MgHf2Zr [P4mm], In substituting for Mg, 1 in 9; TM (remark: doubtful: it includes the strain energy of another functional's geometry); substitution energy -1.05 eV
Au8Sb [#139], (110) slab, film 12.6 angstroms in thickness; DFT (PBEsol); surface energy per unit area 1.19 J/m²